Calculated properties

Si vacancy with added 3 H near the interface of SiO2 on 4H-SiC(11-20), 2.3 Å into the 4H-SiC from interface 1 by r2SCAN meta-GGA (remark: one site in one model; this method missed its lab check) -> C-H bond length (charge state -1) 1.084 Å, harmonic C-H stretch wavenumber (charge state -1) 3159 cm-1, anharmonic C-H stretch wavenumber (charge state -1) 3041 cm-1, harmonic C-D stretch wavenumber (charge state -1) 2320 cm-1, anharmonic C-D stretch wavenumber (charge state -1) 2256 cm-1